Simulation summary

r2SCAN+D3(BJ) run on Sb4S3SeTe2 (R3m, #160) (remark: doubtful: the gap is so narrow that the bands may be inverted) finished: directionally averaged hole effective mass (harmonic mean) = 0.287 m_e
HSE run on Al2SbAs (P-4m2, #115), (4,4) superlattice finished: calculated band gap = 1.47 eV
HSE run on ZrLaN2I (P21/m, #11), at 2 GPa finished: calculated lowest direct band-gap energy E_dir = 3.080 eV
GGA-PBEsol run on Y2O2Te (I4/mmm, #139), at 2.5 GPa finished: lowest zone-center optical phonon frequency (negative if imaginary) = 82.56 cm⁻¹, average lattice thermal conductivity at 300 K = 7.457 W/mK, κ_L perpendicular to c at 300 K = 9.312 W/mK, mean phonon thermal conductivity κ_ph at 300 K, excluding phonon-isotope scattering = 7.553 W/mK
r²SCAN run on CuAuAgIn2 (P3m1) finished: calculated band gap = 0.00 eV
GGA-PBEsol run on Th3P4 (R-3m, #166) finished: formation energy from the elements = -1.17 eV atom⁻¹ [experimental value: Th3P4 (I-43d): formation enthalpy -273 kcal/mol (single crystal, 298 K)]
r²SCAN run on CdY3N (Pm-3m) finished: ν_H = 0.199, polycrystalline longitudinal sound velocity = 5.449 km s⁻¹, shear sound speed (polycrystalline) = 3.340 km s⁻¹, Debye temperature from elastic wave velocities = 389.2 K
r²SCAN run on Hf4Ge3C (Pm-3m) (remark: doubtful: the cell and its end members may not have kept one structure) finished: ΔE_mix vs. Fm-3m HfC and Fm-3m HfGe = 322.7 meV/atom
HSE run on Heusler Ru2VSi, at 7.5 GPa (remark: not the ground state; without LO-TO splitting) finished: top zone-centre optical mode = 315 cm⁻¹
HSE run on Pb2Sc3 (R-3m, #166) finished: cell volume per atom = 26.9 Å3/atom
GGA-PBEsol run on InSi5 (P4/mmm, #123) finished: out-of-plane (c-axis) ρλ product = 6.221 10⁻¹⁶ Ω m²
PET-MAD-S 1.6 (machine-learned potential) run on InRh3CaGe (P-6m2, #187) finished: formation energy from the elements = -0.55 eV atom⁻¹
DFT-LDA run on Mg2Sc2Zr (I4/mmm) finished: calculated band gap = 0.00 eV
vdW-DF3-opt2 run on Fe2YSi2 (I4/mmm, #139) finished: average DOS within approximately ±0.2 eV of the Fermi level = 0.929 states/eV per atom
GGA-PBEsol run on HgNaSbTe4 (I-4, #82) finished: directionally averaged hole effective mass (harmonic mean) = 0.898 m_e, C11 = 15.59 GPa, C12 = 6.05 GPa, C13 = 6.95 GPa, C33 = 9.56 GPa
PET-OMat-S (machine-learned potential) run on BiLi2NaI6 (R3, #146) finished: B_0 = 15 GPa
WC run on LiRbSeO4 (F-43m, #216), at the lattice parameters of CsLiSeO4 finished: calculated band gap = 3.91 eV
r2SCAN-L run on BiCoS (Pmn21, #31) finished: cell volume per atom = 18.5 Å3/atom
WC run on MnCr2Se4 (P-1) finished: magnetic moment = 0.00 μ_B/atom
HSE run on MnCaBr5Cl (P1, #1) finished: magnetic moment = 0.38 μ_B/atom
HSE run on Mg3V2O8 (Cmce), +0.5% biaxial strain in the (001) plane finished: cell volume per atom = 11.1 Å3/atom
PET-MAD-S 1.6+D3(BJ) (machine-learned potential) run on Zn2SeTe (P3m1, #156), at 2 GPa finished: lowest zone-center optical phonon frequency (negative if imaginary) = 28.96 cm⁻¹
PBEsol+DMFT run on Pt2TiGe3 (Pm, #6) finished: calculated band gap = 0.00 eV
rVV10 run on MoW3S3Se5 (P3m1, #156) finished: lowest zone-center optical phonon frequency (negative if imaginary) = 15.45 cm⁻¹